Simulation summary

Ni₂MnHf (Fm3̄m, cubic) | r²SCAN | magnetization M 1.23 μB/atom